Formula, Symmetry, Case, Method, Result, measured
ordered Hg₀.₅Zn₀.₅Te, #122, -, r²SCAN, magnetic moment per atom 0.00 μ_B/atom, -
TlAu₂InTe₄, #23, (010) surface plane, r²SCAN, VBM depth below vacuum 5.68 eV, -
Al2CN, P-4m2, -, r²SCAN, shear modulus 90 GPa; E-modulus 230 GPa, -
Co₂P (dicobalt phosphide), #174, -, r²SCAN, largest atomic magnetic moment 1.22 Bohr magnetons; magnetization 0.00 T; magnitude of the spin polarisation of the Fermi-level density of states 0.00 %, -
HgCdSi₂As₄, #82, -, "HSEsol, of the electrons alone, at long wavelengths", birefringence Δn 0.047; n 3.473, -
ZnTe (zinc telluride), -, -, r²SCAN, ΔHf -0.57 eV/atom, "formation enthalpy -119.3 kJ/mol, or -0.6182 eV/atom (298 K)"
V₂SiS₄, #227, -, HSE06, calculated E_gap 1.56 eV, -
W2TeSeS2, Pm, -, r²SCAN+rVV10, bulk elastic modulus 48 GPa, -